| Formula | Space group | Method | Remark | Energy of mixing from PbSe2 and PbS2 in the Pnnm structure [meV/atom] |
|---|---|---|---|---|
| PbSeS | Pmn2₁, #31 | DFT (PBEsol) | doubtful: the cell and its end members may not have kept one structure | 9.158 |